First-principles data

[HSE06 on r2SCAN geometries] amorphous InGaZnO4 of low density (4.75 g/cm³), O atom (bonded to 1 In and 3 Zn; 3.28 Å from the defect) at an O vacancy (charge 0; the missing O was bonded to 1 In, 1 Ga and 1 Zn; nearest metals In at 1.6 Å, Ga at 1.7 Å, Zn at 1.8 Å, In at 3.7 Å and Zn at 4.0 Å) (remark: such values missed their lab check; a learned potential made the glass): ¹⁷O quadrupolar coupling constant C_Q = 1.89 MHz
[HSE06 on r2SCAN geometries] amorphous phase of In-Ga-Zn-O with 2:1:1 cation stoichiometry, O atom (neighbours Zn at 1.82 Å (which has 3 O), In at 2.11 Å (6 O), In at 2.21 Å (5 O), In at 2.36 Å (5 O); 2.58 Å from the defect) at an O vacancy holding two H (charge 0; as two H on metals; the missing O was bonded to 3 In and 1 Zn; nearest metals In at 2.0 Å, In at 2.2 Å, In at 2.3 Å, Zn at 3.1 Å and Ga at 3.6 Å) (remark: such values missed their lab check; a learned potential made the glass; the sign means little, as η is near 1): ¹⁷O quadrupolar coupling constant C_Q = 1.58 MHz, EFG asymmetry parameter η = 0.74
[LAK on r2SCAN geometries] amorphous phase of In-Ga-Zn-O with 3:1:1 cation stoichiometry, O atom (bonded to 2 In and 1 Ga at 1.89 to 2.12 Å), pristine, quenched model 3 (remark: such values missed their lab check; a learned potential made the glass): ¹⁷O quadrupolar coupling constant C_Q = 3.18 MHz
[LAK on r2SCAN geometries] a-In-Zn-O (cation ratio In:Zn = 2:1), O atom (bonded to 2 In and 2 Zn; 3.97 Å from the defect) at an O vacancy holding one H (charge -1; as H on metal; the missing O was bonded to 3 In and 1 Zn; nearest metals Zn at 1.8 Å, In at 1.8 Å, In at 2.2 Å, Zn at 2.9 Å and In at 3.2 Å) (remark: such values missed their lab check; a learned potential made the glass; it may ionize in a larger cell; metals trap two of the electrons, and in HSE06 such forms are almost never as stable as charge +1; the sign means little, as η is near 1): ¹⁷O quadrupolar coupling constant C_Q = 3.09 MHz
[HSE06 on r2SCAN geometries] amorphous In-Ga-Zn oxide (In:Ga:Zn = 10:1:1), O atom (bonded to 4 In; 3.39 Å from the defect) at interstitial H (charge -1; as a hydroxyl; nearest metals In at 2.6 Å, In at 2.7 Å, In at 2.7 Å, In at 2.8 Å and In at 2.9 Å) (remark: such values missed their lab check; a learned potential made the glass; it may ionize in a larger cell; metals trap two of the electrons, and in HSE06 such forms are almost never as stable as charge +1): ¹⁷O quadrupolar coupling constant C_Q = 3.14 MHz
[HSE06 on r2SCAN geometries] a-In-Ga-O (cation ratio In:Ga = 1:2), O atom (bonded to 3 Ga; 3.87 Å from the defect) at interstitial H (charge -1; as H on metal; nearest metals Ga at 1.5 Å, Ga at 2.1 Å, In at 2.8 Å, Ga at 2.8 Å and In at 2.9 Å) (remark: such values missed their lab check; a learned potential made the glass; usually not the lowest form at this charge): ¹⁷O quadrupolar coupling constant C_Q = 5.79 MHz
[LAK on r2SCAN geometries] amorphous phase of In-Ga-Zn-O with 1:3:6 cation stoichiometry, O atom (bonded to 1 In, 1 Ga and 2 Zn; 2.52 Å from the defect) at an O vacancy holding two H (charge +2; as one H on metal and a hydroxyl; the missing O was bonded to 1 Ga and 3 Zn; nearest metals Ga at 1.7 Å, Zn at 2.0 Å, Zn at 2.1 Å, Zn at 2.4 Å and Ga at 3.3 Å) (remark: such values missed their lab check; a learned potential made the glass; includes a lasting rearrangement of the glass): ¹⁷O quadrupolar coupling constant C_Q = 3.66 MHz
[HSE06 on r2SCAN geometries] amorphous phase of In-Ga-Zn-O with 2:2:1 cation stoichiometry, O atom (bonded to 2 In, 1 Ga and 1 Zn at 1.83 to 2.44 Å), pristine, quenched model 1 (remark: such values missed their lab check; a learned potential made the glass): ¹⁷O quadrupolar coupling constant C_Q = 3.07 MHz
[r2SCAN with semicore states] amorphous phase of In-Ga-Zn-O with 3:1:2 cation stoichiometry, O atom (bonded to 2 In, 1 Ga and 1 Zn at 1.84 to 2.36 Å), pristine, quenched model 2 (remark: such values missed their lab check; a learned potential made the glass): ¹⁷O quadrupolar coupling constant C_Q = 3.27 MHz
[HSE06 on r2SCAN geometries] amorphous phase of In-Ga-Zn-O with 4:2:3 cation stoichiometry, O atom (bonded to 3 In at 2.03 to 2.11 Å), pristine, quenched model 3 (remark: such values missed their lab check; a learned potential made the glass): ¹⁷O quadrupolar coupling constant C_Q = 4.97 MHz
[LAK on r2SCAN geometries] amorphous phase of In-Ga-Zn-O with 4:1:1 cation stoichiometry, O atom (bonded to 3 In and 1 Ga; 3.89 Å from the defect) at interstitial H (charge -1; as a hydroxyl; nearest metals Zn at 2.3 Å, In at 2.5 Å, In at 2.6 Å, In at 2.6 Å and In at 2.8 Å) (remark: such values missed their lab check; a learned potential made the glass; it may ionize in a larger cell; metals trap two of the electrons, and in HSE06 such forms are almost never as stable as charge +1): ¹⁷O quadrupolar coupling constant C_Q = 2.97 MHz
[HSE06 on r2SCAN geometries] amorphous In-Ga-Zn oxide (In:Ga:Zn = 1:3:2), O atom (bonded to 1 In, 1 Ga and 1 Zn at 1.83 to 2.07 Å), defect-free, quenched sample 5 (remark: such values missed their lab check; a learned potential made the glass): ¹⁷O quadrupolar coupling constant C_Q = 5.43 MHz